Simulation summary

InSb (P3m1), Pd substituting for In, 1 in 18
functional: r2SCAN
unit-cell parameter a: 4.582 Å
unit-cell parameter c: 7.620 Å
average distance from the dopant site to its 4 nearest neighbors: 2.608 Å
relative change in volume per atom: -1.670 %

Ta2NbNi3Al6 (Cm), neutral Al vacancy (site 1 of 6), 36-atom cell, from the pure elements
functional: r2SCAN
E_form: 2.04 eV

MnNiF6 (R-3, rhombohedral), magnesium-on-manganese substitution, 1 in 4
functional: PBE0
remark: doubtful: the run may have ended in a false, metastable or unconverged electronic or spin state
calculated largest energy gap near the Fermi level: 1.700 eV
calculated ε(lowest unoccupied) − ε(highest occupied): 0.000 eV
total spin moment per cell: 15 μB
largest on-site spin moment: 2.968 μB

GaAlBN3 (P21, monoclinic), neutral vacant gallium site, 36-atom cell
functional: MS1
calculated largest energy gap near the Fermi level: 2.926 eV
calculated ε(lowest unoccupied) − ε(highest occupied): 0.219 eV

Sr6ZrO8 (Fm-3m, cubic)
functional: PBEsol
calculated largest energy gap near the Fermi level: 3.777 eV
calculated ε(lowest unoccupied) − ε(highest occupied): 3.777 eV

Zn2SeTe (I-42d), (110) surface, 18.6 Å film
functional: N12-SX
E_vac − E_CBM: 3.28 eV

BaYIn2(110) surface (P4/mmm, tetragonal), 5.5 Å film
functional: r2SCAN
mean NN distance: 3.349 Å
separation of the film's two opposite outermost atomic planes: 3.595 Å
shortest interatomic distance d_min: 3.217 Å

langasite-type Ca3Al3Si2TaO14, cadmium-on-aluminum substitution, 1 in 9
functional: optB88-vdW
total spin moment per cell: 1 μB
largest on-site spin moment: 0.215 μB

CsAlH2 (Cmcm, orthorhombic)
functional: PBEsol
cell volume per atom: 22.9 Å³/atom

RhPt2(101) surface (I41/amd, tetragonal), 7.6 Å film
functional: HSE06
work function Φ: 5.47 eV

NaLiBe2P2(11-20) surface (P-3m1, trigonal), 7.3 Å film
functional: HSE06
calculated direct band gap: 2.273 eV

KTlPb2Br6 (R3, rhombohedral)
functional: HSE06
calculated largest energy gap near the Fermi level: 3.178 eV
calculated ε(lowest unoccupied) − ε(highest occupied): 3.178 eV